Computed values

## N_2O≡Si dangling bond near the Si(001)/Si<sub>4</sub>O<sub>5</sub>N<sub>2</sub> interface, at a depth of 1.9 Å in amorphous Si<sub>4</sub>O<sub>5</sub>N<sub>2</sub> from interface 1
DFT-HSE06 results
remark: one site in one model; this method missed its lab check
Fermi energy relative to the Si VBM at which charge states +1 and 0 are equally stable: 1.13 eV